DFT results

low-density amorphous structure of InGaZnO4 at 5.24 grams per cubic centimetre, O atom (bonded to 1 In and 2 Ga; 3.22 Å from the defect) at an O vacancy (charge 0; the missing O was bonded to 1 Ga and 3 Zn; nearest metals Ga at 1.6 Å, Zn at 1.7 Å, Zn at 2.5 Å, Zn at 2.6 Å and Zn at 3.7 Å)
functional: r2SCAN
remark: such values missed their lab check; a learned potential made the glass
quadrupole coupling C_Q of ¹⁷O: 5.24 MHz
field-gradient asymmetry η: 0.40